copper zinc tin sulfide (Cu<sub>2</sub>ZnSnS<sub>4</sub>) (space group I-42m), substitutional phosphorus impurity at the tin site, 1 of 4 replaced / PET-OMat-S (machine-learned potential) / energy of substitution: 1.7 eV
Hf3NbMo2N6 (space group R3) / AM05 / DOS within ~0.4 eV of E<sub>F</sub>: 0.284 states/eV per atom
InBN<sub>2</sub> (space group I-42d), (110) surface, 4.8 Å thick film / hybrid DFT (HSE06) / calculated band-gap energy: 1.5 eV
Nb<sub>8</sub>W (space group I4/mmm), (110) surface, 20.8 Å thick film / hybrid DFT (HSE06) / DOS within ~0.2 eV of E<sub>F</sub>: 1.027 states/eV per atom
TiGe (space group Cmcm), (001) surface, 5.5 Å thick film / MACE-MPA-0 (machine-learned potential) / γ<sub>surf</sub>: 1.5 J m⁻²
ordered MgZr<sub>0.5</sub>Ti<sub>0.5</sub>N<sub>2</sub> (space group P2/m), neutral zirconium vacancy, 48-atom supercell / DFT (LDA) (remark: doubtful: the moment doesn't fit the electron count, so bands are partly filled on this k-mesh) / net magnetic moment of the simulation cell (spin only): 1.376 μB / maximum site-projected spin moment: 0.230 μB
Sr3Ca15Bi2Te16 (space group P1), far pair / DFT (r2SCAN) / shortest Bi···Bi pair distance d<sub>min</sub>: 7.821 angstrom
K<sub>2</sub>PdS<sub>2</sub> (space group Immm) / DFT (r2SCAN) / volume: 24 Å^3/atom
ordered Ge<sub>0.3125</sub>Si<sub>0.6875</sub> (space group Cm), neutral germanium vacancy (site 2 of 5), 32-atom supercell / SCAN / calculated E<sub>LUMO</sub> − E<sub>HOMO</sub>: 0.000 eV
MgZrRh (space group Pnma), (001) surface, 8.2 Å thick film / DFT (r2SCAN) / DOS within ~0.2 eV of E<sub>F</sub>: 0.734 states/eV per atom
ZrNbAl<sub>4</sub> (space group F-43m), neutral niobium vacancy, 24-atom supercell, elemental reference states / hybrid DFT (HSE06) (remark: doubtful: it includes the strain energy of another functional's geometry) / formation enthalpy: 3.0 eV
Ti<sub>2</sub>ZnO (space group Cmcm), (001) surface, 4.1 Å thick film / v2-sregTM / DOS within ~0.2 eV of E<sub>F</sub>: 0.932 states/eV per atom
La<sub>2</sub>LuNbO<sub>7</sub> (space group Ama2) / DFT (r2SCAN) (remark: doubtful) / conduction-band effective mass: 1.75 mₑ
Zr<sub>3</sub>Pt<sub>2</sub>PdZn<sub>3</sub> (space group P31m), substitutional aluminum impurity at the zinc site, 1 of 9 replaced / hybrid DFT (HSE06) / energy of substitution: -0.8 eV
Fr<sub>2</sub>AgAuCl<sub>6</sub> (space group I4/mmm), neutral interstitial silver, 30-atom supercell, elemental reference states / r2SCAN+rVV10 (remark: doubtful: it includes the strain energy of another functional's geometry) / formation enthalpy: 0.6 eV
SrPt2Ge (space group P63/mmc) / r2SCAN+D3(BJ)-ATM / DOS within ~0.2 eV of E<sub>F</sub>: 0.453 states/eV per atom
ordered GeS<sub>0.5</sub>Se<sub>1.5</sub> (space group P-1) / DFT (LDA) (remark: doubtful: it includes the strain energy of another functional's geometry) / formation energy per atom: -0.2 eV/atom
Ni<sub>3</sub>AuSb<sub>8</sub> (space group R-3) / PET-OMat-S (machine-learned potential) / bulk modulus B: 84 GPa
ordered Ti<sub>2</sub>Sn<sub>0.5</sub>Si<sub>0.5</sub>N (space group P-6m2), substitutional oxygen impurity at the nitrogen site, 1 of 8 replaced / DFT (PBEsol) / DOS within ~0.4 eV of E<sub>F</sub>: 0.579 states/eV per atom
mitrofanovite Pt3Te4 (space group R-3m), Lu substituting for Pt (next to 6 Te), 1 in 21 / PET-OMAD-S (machine-learned potential) / energy of substitution: -0.3 eV
CaLaGaSi (space group Amm2), neutral helium in an interstitial position, 28-atom supercell, elemental reference states / PET-OMat-S (machine-learned potential) / formation enthalpy: 0.1 eV
CsAgAu2Se2 (space group C2/m), neutral Ag vacancy, 36-atom cell, from the pure elements / DFT (PBEsol) / formation enthalpy: 0.9 eV
YAlSi (space group P31m), neutral O interstitial, 27-atom cell, from the pure elements / hybrid DFT (HSE06) (remark: doubtful: it includes the strain energy of another functional's geometry) / formation enthalpy: -3.4 eV
Ti<sub>5</sub>Se<sub>4</sub> (space group I4/m), substitutional strontium impurity at the titanium site (12-fold site), 1 of 15 replaced / DFT (LDA) (remark: doubtful: it includes the strain energy of another functional's geometry) / energy of substitution: 3.7 eV
ZrTaCoNi<sub>3</sub> (space group R3m) / WC (remark: doubtful: it includes the strain energy of another functional's geometry) / energy relative to the composition-weighted average of ZrTaCo<sub>4</sub> and ZrTaNi<sub>4</sub> in their F-43m forms: -3.798 meV per atom
Ti5Mo3 (space group P4/mmm) / EAM (force field) / bulk modulus B: 153 GPa
A15 Nb3Al (space group Pm-3n), Ir substituting for Nb, 1 in 24 / DFT (r2SCAN) / energy of substitution: -1.6 eV
ordered Sc<sub>2</sub>CS<sub>0.5</sub>Se<sub>0.5</sub> (space group P-6m2), substitutional phosphorus impurity at the carbon site, 1 of 8 replaced / DFT (PBEsol) / energy of substitution: -1.4 eV
HfPd5Al (space group P4/mmm), neutral Hf-on-Al antisite, 56-atom cell, from the pure elements / DFT (r2SCAN) / formation enthalpy: 1.4 eV
Y<sub>8</sub>As<sub>3</sub>PS<sub>4</sub> (space group R-3m), neutral sulfur vacancy (site 2 of 2), 32-atom supercell / DFT (r2SCAN) / average outward movement of the atoms coordinating the defect site: 0.003 angstrom / maximum change in position of a host atom: 0.032 angstrom
Cd3Hg3S4Se2 (space group P3m1), neutral Se vacancy (next to 4 Hg), 36-atom cell, from the pure elements / DFT (r2SCAN) / formation enthalpy: 1.6 eV
CaYRhPd (space group F-43m), substitutional gold impurity at the palladium site, 1 of 8 replaced / DFT (PBEsol) / energy of substitution: -0.1 eV